First-principles data

Task: estimate the SevenNet-l3i5 (machine-learned potential) result for AlCuF₄ [Cmmm].
Answer: energy of formation -2.62 eV per atom

Task: estimate the r²SCAN result for CrN₂Ti [P6₃/mmc] (remark: doubtful: it includes the strain energy of another functional's geometry).
Answer: energy of formation -1.21 eV per atom

Q: What does GGA-PBEsol give for antiperovskite AlCTi₃?
A: The energy of formation is -0.64 eV per atom.

Task: estimate the PBE+SOC result for rock-salt CsCl [Fm-3m].
Answer: energy of formation -2.25 eV per atom
Experimentally, CsCl (cubic, Pm-3m) has a formation enthalpy of -442.7 kJ/mol, or -2.294 eV/atom (298 K).

Q: What does GGA-PBE give for HfO₈SiZr₂ [Cmm2]?
A: The energy of formation is -3.15 eV per atom.

Task: estimate the PET-MAD-S 1.6 (machine-learned potential) result for AlAs₄GaIn₂ [Cm].
Answer: energy of formation -0.44 eV per atom

Q: What does GGA-PBE give for Li₇NaO₄ [Cm] (remark: doubtful: it includes the strain energy of another functional's geometry)?
A: The energy of formation is -1.72 eV per atom.

Task: estimate the AM05 result for Ag2CuSn [I-4m2].
Answer: energy of formation 0.05 eV per atom

Q: What does PBE+D3 give for Al₅NP₄ [Imm2]?
A: The energy of formation is -0.71 eV per atom.

Q: What does GGA-PBEsol give for Ni4MnFe3 [I4/mmm] (remark: doubtful: it includes the strain energy of another functional's geometry)?
A: The energy of formation is 0.01 eV per atom.

Task: estimate the SevenNet-0 (machine-learned potential) result for AlCuV₂ [P3m1].
Answer: energy of formation -0.04 eV per atom

Q: What does LDA give for B₃Co₄ [C2/c]?
A: The energy of formation is -0.38 eV per atom.

Q: What does MACE-MPA-0 (machine-learned potential) give for MgCu4Sn [F-43m]?
A: The energy of formation is -0.12 eV per atom.

Q: What does GGA-PBEsol give for MoO₃ [Cmcm] (remark: doubtful: it includes the strain energy of another functional's geometry)?
A: The energy of formation is -1.91 eV per atom.
Measurements on MoO3 (orthorhombic, Pnma) find a formation enthalpy of -745 kJ/mol, or -1.93 eV/atom (298 K).

Task: estimate the revPBE result for ilmenite-type LiO₃Ta [R3̄].
Answer: energy of formation -2.52 eV per atom
In experiments on LiO3Ta (hexagonal, R3c), the formation enthalpy is -1419.2 kJ/mol (298 K).

Q: What does MACE-MPA-0 (machine-learned potential) give for Nb₂O₉Pb₄ [P3̄m1]?
A: The energy of formation is -1.91 eV per atom.

Task: estimate the SCAN result for Se₂Zr [P4₂/nmc] (remark: doubtful: it includes the strain energy of another functional's geometry).
Answer: energy of formation -1.26 eV per atom

Task: estimate the PET-MAD-S 1.6 (machine-learned potential) result for MoW₃ [P2/m].
Answer: energy of formation -0.01 eV per atom

Q: What does PBE+D3(BJ) give for TiSSe [P3m1]?
A: The energy of formation is -1.28 eV per atom.

Task: estimate the GGA-PBE result for CdH₄Pb [P4/mmm].
Answer: energy of formation 0.49 eV per atom

Task: estimate the revPBE+D3(BJ) result for GaIn₂Sb₃ [C222₁] (remark: doubtful: it includes the strain energy of another functional's geometry).
Answer: energy of formation -0.01 eV per atom

Q: What does rev-vdW-DF2 give for PtReSe₄ [P2/m]?
A: The energy of formation is -0.14 eV per atom.

Q: What does PET-OMat-S (machine-learned potential) give for Ge₄PdPtTi₂ [Pm]?
A: The energy of formation is -0.43 eV per atom.

Task: estimate the r²SCAN result for AsIn₂P [Pmn2₁].
Answer: energy of formation -0.38 eV per atom

Q: What does SevenNet-0 (machine-learned potential) give for GeO₈SiSn₂ [Cmmm]?
A: The energy of formation is -1.84 eV per atom.

Task: estimate the LDA result for Ba₂O₆TaV [P4/mmm] (remark: doubtful: it includes the strain energy of another functional's geometry).
Answer: energy of formation -3.20 eV per atom

Task: estimate the r2SCAN+D3(BJ) result for 15R-SiC [R3m].
Answer: energy of formation -0.38 eV per atom
As measured, it has a formation enthalpy of -65.6 kJ/mol, or -0.34 eV/atom (15R, 298 K).

Task: estimate the PET-MAD-S 1.6 (machine-learned potential) result for InGaAl2Sb4 [Amm2].
Answer: energy of formation -0.23 eV per atom

Task: estimate the WC result for C₂SiTi [P3m1] (remark: doubtful: it includes the strain energy of another functional's geometry).
Answer: energy of formation -0.12 eV per atom

Q: What does r²SCAN give for Cd3ZnS3Se [P3m1] (remark: doubtful: it includes the strain energy of another functional's geometry)?
A: The energy of formation is -0.80 eV per atom.

Task: estimate the GGA-PBE result for AgGaSe₂ [P3m1].
Answer: energy of formation -0.34 eV per atom
When AgGaSe2 (I-42d) is measured, the formation enthalpy is -239.4 kJ/mol (298 K, EMF).

Task: estimate the r²SCAN result for LiNaO₆Ta₂ [Cmmm] (remark: doubtful: it includes the strain energy of another functional's geometry).
Answer: energy of formation -2.89 eV per atom